| Compound | Case | Theory | Restoring force on AsH at 120.49 fs [eV/Å] | Restoring force on AsH at 151.02 fs [eV/Å] | Restoring force on AsH at 182.52 fs [eV/Å] |
|---|---|---|---|---|---|
| (110) surface of GaAs with one OH bonded to each surface Ga and one H bonded to each surface As | recoil ejection of AsH from the surface, kick along the outward normal to the group AsH as a whole, which has 3 As-Ga bonds to the surface and whose As lies 2.08 Å below the highest atom, 1.35 nm² cell at 0 K, one trajectory after a recoil of 8.669 eV | r2SCAN molecular dynamics | 0.57 | 0.01 | 0.12 |